Computed values

- 4H-carborundum, pair made of the fluorine interstitial and an aluminum atom occupying a silicon lattice site, h configuration on the Si sublattice, M(q = -1) = 1 μ_B, M(q = -2) = 0 μ_B: r²SCAN (remark: one charge is never the lowest (negative U); the pair isn't bound at some charges; such energies were too low in their lab check) Eem for electron capture at q = -1 (vertical, if radiative) 0.84 eV, vertical optical ionization energy, hole to the valence band, initial charge state -1 1.77 eV
- elemental silicon (Si), pair made of the oxygen interstitial and a gold substitutional, M_tot = 0 μ_B at q = +1, M_tot = 1 μ_B at q = 0: HSE06 (remark: such energies were too low in their lab check) Eem for electron capture at q = +1 (vertical, if radiative) 0.75 eV, vertical optical ionization energy, electron to the conduction band, initial charge state 0 0.96 eV, vertical transition energy for radiative hole capture, initial charge state 0 0.18 eV, vertical optical ionization energy, hole to the valence band, initial charge state +1 0.39 eV
- monoclinic hafnium(IV) oxide, pair made of an aluminum atom occupying a hafnium lattice site and an aluminum atom occupying a hafnium lattice site, total spin moment of 1 μB in the -1 charge state and 0 μB in the -2 charge state, with a metastable structure in the -2 charge state: HISS (remark: one charge is never the lowest (negative U); such values missed their lab check) Eem for electron capture at q = -1 (vertical, if radiative) 2.62 eV, vertical optical ionization energy, electron to the conduction band, initial charge state -2 6.26 eV
- ordered Hf0.5Zr0.5O2 [Pc], pair made of the hydrogen interstitial and a tantalum atom occupying a hafnium lattice site, M_tot = 0 μ_B at q = -2, M_tot = 1 μ_B at q = -3: DD-r2SCAN (remark: such values missed their lab check) Eem for electron capture at q = -2 (vertical, if radiative) 0.07 eV, vertical optical ionization energy, electron to the conduction band, initial charge state -3 1.65 eV